Calculated properties

DFT-PBEsol predicts that cubic Cs2AgRhCl6 [Fm-3m] has a lowest zone-center optical phonon frequency (negative if imaginary) of 53.70 cm⁻¹.